[LDA] IrAl2 [I4/mmm, #139]: lowest ω_opt(Γ) (< 0 if imaginary) = 207.2 cm^-1
[r2SCAN+D3(BJ)] Zr3STe5 [P3m1, #156]: heat of formation = -1.2 eV atom⁻¹
[PET-OMAD-S (machine-learned potential)] HfCu [R-3m, #166]: Debye characteristic temperature from elastic data = 206.6 K
[MACE-MPA-0 (machine-learned potential)] TiSiN2O [Cc]: heat of formation = -1.7 eV atom⁻¹
[LDA] Mg3SSeTe [P3m1], +1% uniaxial strain along [11-20]: calculated bandgap energy = 1.2 eV
[PET-OMAD-S (machine-learned potential)] Y2Al2GeSi [C2/m, #12], (100)-plane biaxial strain: -1.5%: cell volume per atom = 19 Å³ per atom
[r2SCAN] HfZr3S8 [P-43m] (remark: doubtful): directionally averaged hole effective mass (harmonic mean) = 0.857 m0
[SevenNet-l3i5 (machine-learned potential)] 2H-GaSb, -2.4% strain applied along the [11-20] axis: cell volume per atom = 29 Å³ per atom